Task: estimate the r²SCAN result for As2Au2Ba in C2/m, monoclinic.
Answer: shortest Au–As distance 2.51 angstrom and shortest Ba–Au distance 3.34 angstrom

Q: What does r2SCAN shifted to the HSE06 gap give for GdMo2O8Tl in P-3m1, trigonal?
A: The refractive index perpendicular to the c axis at 589 nm is 1.93 and the refractive index at 589 nm for light polarized along c is 1.97.

Task: estimate the r²SCAN result for Mg2RhZr in P4mm, tetragonal.
Answer: shortest Zr–Rh distance 2.72 angstrom, shortest Mg–Rh distance 2.82 angstrom and shortest Mg–Mg bond length 3.09 angstrom

Task: estimate the r²SCAN result for LuRhSn in P-62m.
Answer: total DOS at the Fermi energy calculated with SOC 0.54 per eV per atom

Task: estimate the r2SCAN+rVV10 result for C12H24Cl2CuMn2N4O8 in P-1.
Answer: E above hull 115 meV atom⁻¹, cohesive energy per atom 4.46 eV atom⁻¹ and calculated density 1.97 g/cm3

Q: What does r2SCAN+U give for LaMo2O6 in P2_1, monoclinic?
A: The elastic constant C46 is 19.2 GPa.

Q: What does r²SCAN give for Mo3Nb2V3 in Immm, orthorhombic?
A: The atomic volume is 15 A^3/atom.

Q: What does r²SCAN give for ZrAgZn in P63/mmc?
A: The DOS at the Fermi level is 0.46 per eV per atom.